DFT results

Formula  Space group  System  Theory  Remark  Result
iron metagermanate clinopyroxene(001) slab  C2/c, No. 15  7.5 Å thick layer  HSE06 hybrid DFT  doubtful  conduction band minimum below the vacuum level 4.45 eV
Sc4ZnN3  P63/mmc, No. 194  Fe-for-Zn substitution, dopant: Fe, 16.7%  DFT (PBEsol)  -  density of states N(E) averaged over approximately EF ± 0.4 eV 0.434 states/eV per atom; spin polarisation near the Fermi level -18.05 %; cell spin magnetic moment 2.484 Bohr magnetons; max. atomic spin moment ms 2.376 Bohr magnetons
chromium  Pm-3n, No. 223  substitutional Mg atom (12-fold site), dopant: Mg, 12.5%  r2SCAN meta-GGA  -  a 4.601 Å; mean dopant–neighbour distance over the 12 closest atoms 2.625 Å
BaAl2Ge2(101) slab  I4/mmm, No. 139  8.1 Å thick layer  DFT (PBEsol)  -  surface energy per unit area 0.73 J m⁻²
Ag5Cu6Al  Cm, No. 8  neutral Ag vacancy (next to 7 Ag and 6 Cu), 36-atom simulation cell  DFT (PBEsol)  -  density of states N(E) averaged over approximately EF ± 0.4 eV 0.295 states/eV per atom
TiPdSi  Pnma, No. 62  Mn-for-Ti substitution, dopant: Mn, 25%  optB86b-vdW  -  calculated gap between the highest occupied and lowest unoccupied levels 0.000 eV
V7Co  I4/mmm  (100) surface, 10.3 Å film  HSE12s  -  calculated bandgap 0.00 eV
Zr2PdNi3Al2  P3m1, No. 156  neutral Zr vacancy (next to 6 Al, 7 Ni and 1 Pd), 32-atom simulation cell  optB88-vdW  -  density of states N(E) averaged over approximately EF ± 0.4 eV 0.639 states/eV per atom
Ti3ZnAl  Cmcm, No. 63  -  PET-OMat-S (machine-learned potential)  -  ΔHf -0.26 eV/atom
YZrPSe(11-20) slab  R3m, No. 160  5.7 Å thick layer  DFT-LDA  -  work function 3.65 eV
Pt4SSe2Te5  P3m1, No. 156  -  mBEEF  -  density of states N(E) averaged over approximately EF ± 0.4 eV 0.337 states/eV per atom
HfZrTi2Pd2  I4/mmm, No. 139  -  PET-OMat-S (machine-learned potential)  -  average volume per atom 18.0 Å³ per atom
chromium diphosphide  C2/m, No. 12  -  r2SCAN+rVV10  -  density of states N(E) averaged over approximately EF ± 0.2 eV 0.209 states/eV per atom
Hf2AsP(10-10) slab  R-3m, No. 166  4.3 Å thick layer  HSE06 hybrid DFT  doubtful: it includes the strain energy of another functional's geometry  surface energy per unit area 1.29 J m⁻²
Sr5Mg  P-62m, No. 189  -  TM  doubtful: it includes the strain energy of another functional's geometry  ΔHf 0.05 eV/atom
YCoGa  P-62m  -  BLYP  doubtful: it includes the strain energy of another functional's geometry  ΔHf -0.42 eV/atom